| formula | symmetry | system | method | remark | result |
|---|---|---|---|---|---|
| 180° ferroelectric domain wall lying in the (10-10) plane of wurtzite CuI | - | zigzag IDB* | r2SCAN+rVV10 | not checked against measurements | change in polarization across the domain wall 53.3 μC cm⁻² |
| reaction Mo((CH3)3CN)(NH2)* → Mo((CH3)3CN)* + NH2* on Mo/N-terminated β-Mo2N(001) | - | - | harmonic transition-state theory on rev-vdW-DF2 | this method missed its lab check on barriers; the program warned about an electronic state | lg(k_fwd/s⁻¹) at 200 °C -1.0; lg(k_fwd/s⁻¹) at 300 °C 1.5; lg(k_fwd/s⁻¹) at 400 °C 3.3; 300 °C reverse rate constant per site at unit coverages, log10(k/s⁻¹) 11.3 |
| Me2S2 adsorbed on α-cristobalite SiO2(101) with 4.9 single silanols per nm² | - | intact molecule, surface coverage 0.61 nm^-2 | rev-vdW-DF2//r2SCAN+rVV10 | the same calculation in r2SCAN+rVV10 missed its lab check | E_slab+ads − E_slab − E_ads,free -0.54 eV |
| aqueous cleavage of the As-O bond of As(OH)2-OAs(OH)2 (a cluster model of the native oxide of a III-V compound of As) by OH⁻ | - | 3 additional explicit water molecules, 1 M etchant, direct pathway without an adduct, not the lowest path found | PBE0-D3(BJ)/SMD//B3LYP-D4 | this method missed its lab check | activation free energy at 25 °C (largest rise from the reactants or any earlier minimum) 62.3 kJ mol⁻¹ |
| two-atom system of uncharged Ca and Mn in free space | - | CM-frame energies, classical scattering off the repulsive wall of the lowest electronic state found | scalar-relativistic LDA | not checked against measurements | transport cross-section σtr at E = 100 eV 2.99 Å²; transport cross-section σtr at E = 300 eV 1.80 Å²; transport cross-section σtr at E = 1000 eV 0.967 Å²; transport cross-section σtr at E = 3000 eV 0.463 Å² |
| Al5W | P6322 | Cl on Al's site, the 2d Al site | DFT-PBEsol | not checked against measurements | formation energy relative to the most stable Cl site in the extreme Al-rich limit, where a native defect has zero formation energy 1.38 eV; formation energy relative to the most stable Cl site in the extreme W-rich limit, where a native defect has zero formation energy 0.27 eV; formation energy relative to the most stable Cl site, at the midpoint of the chemical potential range 0.27 eV |
| Ge | Fd-3m | in compression along [100], other stresses relaxed | HSE06 on r2SCAN geometries | not checked against measurements; a rough estimate, from a coarse k-mesh | estimated ideal compressive strength σc (stress at the r2SCAN peak strain) 11.6 GPa |
| beta-Si3N4 | P63/m | P on N's site, on the N site with 3 Si neighbours at a mean 1.74 Å, net spin 1 μB at charge -1 and 0 μB at charge -2, in a metastable form at charge -1 | DD-r2SCAN | one charge is never the lowest (negative U); such values missed their lab check | energy released on relaxing charge state -1 from the equilibrium geometry of charge state -2 to its own 1.00 eV; mean number of phonons emitted (Huang–Rhys factor) on relaxing in charge state -1 from the charge -2 geometry 23; ħΩ (charge -1, -1/-2 configuration coordinate) 37 meV; energy released on relaxing charge state -2 from the equilibrium geometry of charge state -1 to its own 1.12 eV; mean number of phonons emitted (Huang–Rhys factor) on relaxing in charge state -2 from the charge -1 geometry 23; ħΩ (charge -2, -1/-2 configuration coordinate) 42 meV |
| wurtzite-type AlN with calcium substituted on 8.33% and titanium on 8.33% of the cation sites | - | (0001) film, 0% biaxial strain, one Al40Ca4Ti4N48 SQS, single-domain | r2SCAN+rVV10 | - | clamped-ion e33 -0.50 C/m²; e33, ionic part 2.17 C/m²; elastic constant C33 without internal-strain relaxation 421 GPa |
| amorphous InGaZnO4 (cooled at 3 K/ps) | - | H atom (neighbours Ga at 1.65 Å (which has 3 O), Zn at 1.71 Å (3 O); nearest O at 2.62 and 2.77 Å) at an O vacancy holding one H (charge +1; as H on metal; the missing O was bonded to 1 In, 1 Ga and 2 Zn; nearest metals Ga at 1.9 Å, Zn at 2.1 Å, Zn at 2.5 Å, In at 2.6 Å and Ga at 3.5 Å) | HSE06 on r2SCAN geometries | such values missed their lab check, which had only other elements; a learned potential made the glass | NQCC C_Q for ²H 0.077 MHz; quadrupolar asymmetry parameter ηQ 0.31 |
| InGaZnO4 (R3m) with Ta on 25% of the Ga sites (3.1×10²¹ cm⁻³) | - | crystal with Ga and Zn in separate layers, periodic array of neutral dopants, at the undoped r2SCAN lattice, no spin-orbit coupling | LAK on r2SCAN geometries | the same calculation in HSE06 missed its lab check; dopant states pin the Fermi level, so the carrier count is an estimate | calculated Eg(doped) − Eg(undoped), taken between host-like band edges 0.219 eV |
| N,N'-dimethylacetamidinate (Me-amd) dissociation Al(Me-amd)(C2H5)2* → Al(C2H5)2* + Me-amd* on Al/Ir-terminated IrAl(110) | - | Me-amd: N,N'-dimethylacetamidinate | RPBE//rev-vdW-DF2 | - | activation energy (Ea) relative to the adsorbed reactant state 0.14 eV; saddle-point energy with respect to the gaseous reactant 0.13 eV |
| the reaction MoO2I2* → MoO2I* + I* on Mo(110) precovered with 10.7 O per nm² | - | 1.12 nm² cell | r2SCAN+rVV10//rev-vdW-DF2 | this method puts whole depositions too far uphill; the layer rearranges into a higher form than its reference, and a lower one may exist; it may split as it lands; the layer has a lower arrangement that the search missed | ΔE of reaction with adsorbates at infinite separation -0.66 eV |
| partially Cl-substituted Si(100)-(2×1):H (one H per dimer atom, 1.7 H nm⁻² exchanged for Cl) | - | reaction H(surface) + HCl(g) → Cl(surface) + H2(g), 1.18 nm² supercell | HSE06//r2SCAN+rVV10 | r2SCAN+rVV10 missed its lab check on metals | average ΔE of reaction over the coverage range from zero to the present coverage -0.65 eV; average reaction energy from 0.8 per nm² to this coverage -0.65 eV |
| two-atom system of uncharged Mn and Zr in free space | - | lowest-lying state found, central collision (b = 0), energy in the centre-of-mass frame | scalar-relativistic LDA | not checked against measurements | closest-approach distance at 1 eV 1.464 Å; closest-approach distance at 3 eV 1.424 Å; closest-approach distance at 10 eV 1.330 Å; closest-approach distance at 30 eV 1.188 Å; closest-approach distance at 100 eV 0.986 Å; closest-approach distance at 300 eV 0.793 Å |
| [WO2(C2H3O2)2(OH)2]²⁻(aq) | - | distorted octahedral, singlet, ligand bound by 2 carboxyl O; ligand, in any protonation state: acetate | B3LYP-D4/C-PCM with no outer waters | - | shortest distance from W to a coordinated carboxyl O atom 2.233 Å; longest W–O(carboxyl) bond length 2.278 Å; length of the terminal W–oxo bond 1.754 Å; length of the shortest W–OH bond 1.933 Å; length of the longest tungsten–hydroxide bond 1.971 Å |
| CH3CHOH adsorbed on Ru(0001) | - | - | r2SCAN+rVV10//rev-vdW-DF2 | the same calculation in rev-vdW-DF2 missed its lab check | formation energy relative to CH4(g), H2O(g) and H2(g) 1.24 eV |
| bare Ru(0001) versus methylated amorphous SiO2 (a model of SiOCH), with 2.8 Si-CH3 and 1.4 OH per nm² | - | initial uptake of bis(ethylcyclopentadienyl)ruthenium after the inhibitor 1,2,4-triazole (100 Pa; a layer with a one-molecule gap in each cell wherever it stays), precursor partial pressure 10 Pa | transition-state theory on optB88-vdW//r2SCAN+rVV10 (no better than guessing on published processes) | r2SCAN+rVV10 missed its lab check on sticking probabilities; first steps on ideal surfaces, not a film's selectivity; one patch of a glass that a learned potential made; the limits are for a further step that takes 1 s or no time; the slab may have a lower form; this approach missed its lab check on selectivity; uptake on Ru(0001) may be too high; uptake on SiOCH may be too high | lower bound on log10(r_uptake on Ru(0001) / r_uptake on SiOCH) at 150 °C 14.4; log10(uptake rate on Ru(0001) / uptake rate on SiOCH) at 150 °C, upper limit 18.1 |
| the gas-phase ion-pair formation e⁻ + YCl2(NCO) → YCl(NCO)⁺ + Cl⁻ + e⁻ | - | - | B2GP-PLYP-D3(BJ)//ωB97X-D3(BJ) | not checked against measurements | thermochemical threshold Eth(0 K) 8.24 eV |
| AlN(10-10) surface with each top-layer Al capped by one NH2 and each top-layer N by one H | - | band of the Al-N stretch of NH2 bonded to Al and Hf (one mode per cell) at the reacting site after the step N-H* + HfCl4 → N-HfCl3* + HCl, 0.9 nm² surface cell | r2SCAN+rVV10 | noisy force constants; the product may have lower forms; less sure, as it couples to atoms that were held | harmonic normal-mode frequency 632 cm^-1 |
| GaN (P63mc) with Ge on 6.25% of the N sites (2.7×10²¹ cm⁻³) | - | periodic array of neutral dopants, at the undoped r2SCAN lattice, no spin-orbit coupling | TASK on r2SCAN geometries | not checked against measurements; the valence band edge is ill-defined | calculated mean energy of the minority-spin Ge p level in the gap (above the valence band edge) 0.62 eV; calculated bottom of the minority-spin Ge p level in the gap (above the valence band edge) -0.27 eV; calculated top of the minority-spin Ge p level in the gap (above the valence band edge) 1.12 eV; filling of the minority-spin Ge p level in the gap 100 %; share on Ge of the minority-spin Ge p level in the gap 31 % |
| gaseous ZrCp2Cl2 | - | name: dichlorobis(cyclopentadienyl)zirconium | binary-encounter-Bethe (BEB) theory on Hartree-Fock orbitals with an ωB97M-V threshold | not checked against measurements; Hartree-Fock's electronic state may differ from DFT's | electron-impact ionization rate constant (Maxwellian EEDF, Te = 2 eV) 9.2e-16 m³/s; electron-impact ionization rate constant (Maxwellian EEDF, Te = 3 eV) 6.9e-15 m³/s; electron-impact ionization rate constant (Maxwellian EEDF, Te = 5 eV) 4.3e-14 m³/s; electron-impact ionization rate constant (Maxwellian EEDF, Te = 10 eV) 2.2e-13 m³/s |
| a (001) superlattice of perovskite SrTiO3 and BaZrO3 | - | 2 and 2 cation planes in turn, stress-free | HSE06 on r2SCAN+rVV10 geometries | not checked against measurements | total energy minus the combined energy of 0.5 SrTiO3 and 0.5 BaZrO3, each in the perovskite structure 128.9 meV per formula unit |
| V_O defect in the interface region of a-HfO2 on a-SiO2 | - | 1.5 Å into the amorphous SiO2 from interface 1, total charge +2, reaction: H in the O vacancy + H on a nearby anion → the vacancy + H2 | DFT-HSE06 | one path at one site in one model; more than one step, with one saddle converged; not checked against measurements | reverse energy barrier 1.32 eV |
| SiH3F adsorbed on Si-terminated tetragonal WSi2(112) | - | - | rev-vdW-DF2 | this method missed its lab check | chemisorption or physisorption energy (negative if bound) -0.28 eV; formation energy relative to HF(g), SiH4(g) and H2(g) -1.38 eV |
| amorphous indium gallium oxide with an atomic In:Ga ratio of 3:1 | - | O atom (neighbours Ga at 1.88 Å (which has 5 O), In at 2.13 Å (4 O), In at 2.15 Å (7 O); 3.18 Å from the defect) at interstitial H (charge -1; as H on metal; nearest metals In at 1.8 Å, In at 2.0 Å, Ga at 3.3 Å, Ga at 3.4 Å and Ga at 3.5 Å) | r2SCAN ΔSCF | not checked against measurements; a learned potential made the glass; usually not the lowest form at this charge; includes a lasting rearrangement of the glass; without the cell's charged background, about 0.2 eV higher per unit of positive charge | O 1s XPS binding energy shift vs. the mean over O atoms in the defect-free film -0.47 eV |
| amorphous InGaZnO_x (In/Ga/Zn molar ratio 5/1/6) | - | In atom (neighbours O at 2.09, 2.15, 2.15, 2.16 and 2.24 Å; nearest metal Zn at 2.99 Å; 5.34 Å from the defect) at an O vacancy (charge +1; the missing O was bonded to 3 In and 1 Zn; nearest metals Zn at 1.8 Å, In at 2.3 Å, In at 2.5 Å, In at 2.8 Å and In at 2.9 Å) | DFT-r2SCAN | not checked against measurements; a learned potential made the glass; it may ionize in a larger cell; this method's Ga and In couplings were 30 to 70% too small in two measured radicals; the isotropic part lacks core polarization; this form is never the stable one in HSE06 | Fermi contact term for ¹¹⁵In 115 MHz; ¹¹⁵In hyperfine coupling tensor principal component (smallest in magnitude) 112 MHz; principal ¹¹⁵In hyperfine coupling constant of intermediate magnitude 112 MHz; A_max(¹¹⁵In) (hyperfine principal value of largest magnitude) 121 MHz |
| cyclo[CH2CH2CH2CH2CH2]* + * → cyclo[CH2CH2CH2CH2CH]* + H* over Ir(211) | - | - | harmonic transition-state theory on r2SCAN+rVV10//rev-vdW-DF2 | the same calculation in rev-vdW-DF2 missed its lab check on barriers | lg(k_fwd/s⁻¹) at 200 °C 11.0; lg(k_fwd/s⁻¹) at 300 °C 11.2; lg(k_fwd/s⁻¹) at 400 °C 11.3; 300 °C reverse rate constant per site at unit coverages, log10(k/s⁻¹) 2.1; reactive sticking coefficient at 300 °C (log10) 0.0 |
| the gas-phase reaction CuCl → Cu + Cl | - | - | r2SCAN-D4//PBE0-D3(BJ) | - | reaction enthalpy at 298 K 372.9 kJ mol⁻¹ |
| an adatom of Na on free-standing monolayer phosphorene | - | - | DFT-HSE06 | - | preferred charge state when the Fermi level lies at the middle of the band gap 1 e; most positive stable charge state 1 e; lowest stable charge state 0.00 e |
| Pb2ZrTiO6 | R3m | Sn on Ti's site | r2SCAN with HSE06 band edges + a polaron self-interaction correction | may be too deep; the host's gap is unsure | (+1/0) level relative to the valence band maximum 0.20 eV; (+1/0) level's depth below the conduction band minimum 3.68 eV |
| an isolated pair of neutral H and Ir atoms | - | lowest electronic state found, relative to the separate atoms | scalar-relativistic PBE0 | not checked against measurements | interatomic potential at 0.07 Å 8346.3 eV; interatomic potential at 0.1 Å 4749.9 eV; interatomic potential at 0.125 Å 3247.7 eV; interatomic potential at 0.15 Å 2320.8 eV; interatomic potential at 0.2 Å 1287.4 eV; interatomic potential at 0.25 Å 783.1 eV |